Within RPBE//r2SCAN+rVV10, the reaction HCl(g) → HCl(surface, split or whole) on AlN(10-10) slab with 4.3 HCl per nm² adsorbed on its originally bare surface (0.93 nm² cell) (remark: not checked against measurements) is found to have a mean ΔE_rxn from zero up to this coverage of -2.90 eV and a mean reaction energy between 3.2 nm⁻² and this coverage of -2.91 eV.
The reaction O-H* + HfCp2Cl2 → O-Hf(C5H5)2Cl* + HCl (HfCp2Cl2 = dichlorobis(cyclopentadienyl)hafnium) on methylated amorphous SiO2 with 2.8 Si-CH3/nm² and 1.4 OH/nm² (model of SiOCH) (1.45 nm² cell, gas at 10 Pa) was studied in transition-state theory on optB88-vdW//r2SCAN+rVV10 (remark: r2SCAN+rVV10 missed its lab check on sticking probabilities; one patch of a glass that a learned potential made; the slab may have a lower form), where its log10 of the net rate per site in s⁻¹ at 150 °C, ignoring competing reactions equals 2.1, its log10 of the net rate per site in s⁻¹ at 250 °C, ignoring competing reactions equals 1.2, its log10 of the net rate per site in s⁻¹ at 350 °C, ignoring competing reactions equals 0.6 and its log10 of the net rate per site in s⁻¹ at 450 °C, ignoring competing reactions equals 0.2.
The point defect Rh_Si in diamond cubic elemental silicon (charge 0, spin 1/2, about C3v symmetry, nucleus: Si with 4 Si at 2.34 to 2.35 Å, 2.34 Å from the atom with the most spin, mean of 3 alike) was studied in HSE06 (remark: sensitive to the k-mesh; the isotropic part lacks core polarization), where its A_iso(²⁹Si) equals 3.79 MHz and its b(²⁹Si) (A∥ = a + 2b) equals 0.53 MHz.
the gas-phase reaction ZnMe2 + HF → ZnMeF + CH4 was studied in PBE0-D3(BJ), where its imaginary frequency of the transition state (absolute value) equals 1016 cm^-1, its TS F-H bond distance (cleaving bond) equals 1.174 Å, its TS Zn-C bond distance (cleaving bond) equals 2.116 Å, its C-H distance of the forming bond at the TS equals 1.402 Å and its Zn-F distance of the forming bond at the TS equals 2.070 Å.